Calculations on tantalum(II) oxide in Pm-3m with r2SCAN (remark: metallic, and in good metals electrons carry most of the heat) yield an electronic part of the thermal conductivity at 300 K derived from the electrical resistivity via the W–F law of 36 W/(m K), a ratio of bulk to shear moduli (K/G) of 1.58, a longitudinal wave velocity of 6.30 km s⁻¹, a transverse elastic wave velocity v_t of 3.69 km s⁻¹, a v_m of 4.10 km s⁻¹, a Debye characteristic temperature of 526 K and a κ_min of 1.4 W/(m K).